1. ZnIn$_{5}$ in No. 51: LDA (remark: doubtful: it includes the strain energy of another functional's geometry) formation energy 0.1 eV/atom
2. AlGa$_{2}$Co$_{3}$ in No. 139, ordered I4/mmm structure with 56% unlike-atom pairs: r2SCAN volume 11 Å³/atom
3. Ga$_{3}$Se$_{2}$S in No. 156: HSE06+D3 lattice constant a 3.704 Å, lattice constant c 24.38 Å, density 4.577 g/cm³, mean distance to the nearest neighbour 2.416 Å, shortest distance from S to its first shell of neighbours 2.364 Å, longest distance from S to its first shell of neighbours 2.364 Å
4. Sc2Ni9Ga in P4/mmm, -2.4% biaxial strain in the (001) plane: HSE06 (remark: doubtful: the cells may be in different spin or electronic states, so their differences needn't come from the stated change) volume 12 Å³/atom
5. gadolinium niobate (GdNbO$_{4}$) in No. 15, +1% axial strain in the [010] direction: PBEsol volume 12 Å³/atom
6. HgGeTe in C2/m, at 0.5 GPa: PBEsol longest distance from Hg to its first shell of neighbours 3.370 Å, change in volume -1.730 %
7. ordered Hf$_{0.5}$Ti$_{0.5}$VSeTe$_{3}$ in No. 1: r2SCAN+D3(BJ) density 6.623 g/cm³, mean distance to the nearest neighbour 2.627 Å, lattice constant a 7.417 Å, lattice constant b 7.425 Å, lattice constant c 7.495 Å, mean distance from the V site to its 6 nearest neighbours 2.684 Å
8. ordered Zr$_{0.25}$Ti$_{0.75}$Si$_{0.75}$Ge$_{0.25}$ in No. 6, under +3.6% shear between [100] and [010]: r2SCAN density of states within about 0.2 eV of the Fermi level 0.363 states/eV per atom, energy relative to the unstrained cell 5.230 meV/atom, shear stress 2.921 GPa
9. Pd$_{3}$Au in No. 65: optB88-vdW calculated band gap 0.0 eV
10. SrSbVO$_{5}$ in No. 2, -1% isotropic strain within the (100) plane: r2SCAN mean electron effective mass 2.47 m_e
11. NiCrSi in No. 62, ferromagnetic alignment: HSE06 net magnetic moment 1.2 μB/atom
12. BaMn2As2O in P4/mmm, spins up-up-down: r2SCAN calculated band gap 0.0 eV
13. Ni$_{2}$TiLaGe$_{2}$ in No. 164, +3% isotropic strain within the (0001) plane: r2SCAN strain normal to the (0001) plane -2.091 %
14. SnAuAs in No. 5: PBEsol formation energy -0.1 eV/atom
15. Bi$_{2}$ZrSb in No. 36: PBEsol volume 26 Å³/atom
16. ordered RhAl$_{0.625}$Ga$_{0.375}$ in No. 1, ordered P1 structure with 58% unlike-atom pairs: PET-OMAD-S+D3(BJ) (machine-learned potential) volume 13 Å³/atom